crystal; method; log10 of the specific contact resistivity in Ω·cm²
a-Ti0.62Si0.38/Si contact sample #2 with Si-site Sb in the film (site #11, neighbors 6 × Ti, 2 × Si); a tunnelling model on HSE06+SOC; -9.02
B_Si at the a-Ti0.50Si0.50/Si contact (plane 3, site 1, 4 Si neighbours, sample 28); a tunnelling model on r2SCAN (our DFT code, unrelaxed); -9.21
Si-site Sb at the junction of amorphous Ti0.33(Si,Ge)0.67 with Si0.5Ge0.5 (sample no. 3, layer 3, site no. 1, local environment: 1 Ge, 3 Si); a tunnelling model on r2SCAN (VASP, relaxed); -9.54
Ga_Si at the a-Ti0.50Si0.50/Si contact (plane 3, site 1, 4 Si neighbours, sample 2); a tunnelling model on r2SCAN (VASP, relaxed); -8.90
Si-site Se at the junction of amorphous Ti0.50(Si,Ge)0.50 with Si0.5Ge0.5 (sample no. 2, layer 5, site no. 1, local environment: 2 Ge, 2 Si); a tunnelling model on r2SCAN (VASP, relaxed, force limit: 0.01); -9.50
substitutional aluminum dopant at the amorphous-Ti0.50Si0.50-on-Si contact (wide sample 6, atomic layer 1, Si site 5, neighbouring atoms: 1 Ti and 4 Si); a tunnelling model on HSE06+SOC; -8.68
Ga for Ge in the film (site 10, with 8 Ti as neighbours) at a contact of amorphous Ti0.50(Si,Ge)0.50 on Si0.5Ge0.5, sample 17; a tunnelling model on HSE06+SOC; -8.74
Si-site As at the junction of amorphous Ti0.50(Si,Ge)0.50 with Si0.5Ge0.5 (sample no. 12, layer 1, site no. 1, local environment: 2 Ge, 2 Si); a tunnelling model on r2SCAN (our DFT code, unrelaxed); -9.31
a-Ti0.50Si0.50/Si contact sample #14 with Si-site P in the film (site #11, neighbors 8 × Ti, 1 × Si); a tunnelling model on HSE06 (our DFT code, unrelaxed); -9.18